First-principles data

According to r2SCAN, a (11-20)-oriented surface of MnCuGa (P-6m2, No. 187) (8.1 Å film) has a net spin moment of 1.22 μB per atom.

At the PBEsol level, a neutral W vacancy (site 1 of 3) in W3MoC2 (P2/m) (36-atom cell, from the pure elements) shows a defect formation enthalpy ΔHf of 2.53 eV.